Computed values

Calculations on polar orthorhombic (Pca21) HfO2 with Sm on 6.25% of the cation sites and compensating vacancies on 1.56% of the O sites (stress-free, one quasi-random Hf30Sm2O63 cell, single domain, axis 1 the long one and 3 along the polarization as counted from fluorite) with DFT-PBEsol (remark: not checked against measurements) yield an elastic constant C11 of 364 GPa, an elastic constant C22 of 373 GPa, an elastic constant C33 of 368 GPa, an elastic constant C23 of 125 GPa, an elastic constant C13 of 115 GPa and an elastic constant C12 of 145 GPa. With HSE06 on r2SCAN geometries, we obtain for a Ga atom (neighbours O at 1.81, 1.88 and 1.90 Å; nearest metal Zn at 3.14 Å; 1.75 Å from the defect) with the most spin in its sphere at an O vacancy (charge +1; the missing O was bonded to 1 In and 2 Ga; nearest metals Ga at 1.8 Å, In at 2.0 Å, Ga at 2.2 Å, Zn at 3.4 Å and In at 3.6 Å) in amorphous phase of In-Ga-Zn-O with 2:1:1 cation stoichiometry (remark: not checked against measurements; a learned potential made the glass; this method's Ga and In couplings were 30 to 70% too small in two measured radicals; the isotropic part lacks core polarization; this form is never the stable one in HSE06) an isotropic ⁶⁹Ga hyperfine coupling of 1744 MHz, a principal ⁶⁹Ga hyperfine value (smallest in size) of 1673 MHz, a principal ⁶⁹Ga hyperfine value (middle in size) of 1676 MHz and a principal ⁶⁹Ga hyperfine value (largest in size) of 1883 MHz. With TASK on r2SCAN geometries, we obtain for crystalline GaAs (F-43m) containing 6.25 Ge_As impurities per hundred As sites (1.4×10²¹ cm⁻³) (periodic dopants in charge state q = 0, undoped lattice parameters from r2SCAN, w/o SOC) (remark: the same calculation in HSE06 missed its lab check) a theoretical change in the band gap on doping (between the host-like band edges) of -0.062 eV. With DD-RSH-CAM, we obtain for H in an interstitial position (H(i)) in GaInO4Zn in R3m (remark: a lower state may be missing; this method missed its lab check) a highest stable charge of 1 e and a lowest stable charge of 0.00 e.